Simulation summary

At the SevenNet-l3i5+D3(BJ) (machine-learned potential) level, a sheet of ScOCl (Pmmn) (1 layer) shows a cleavage energy of 0.22 J m-2.
According to rVV10, a sheet of HfMoSn3Se10 (Cm) (2 layers) has a cleavage energy of 0.43 J m-2.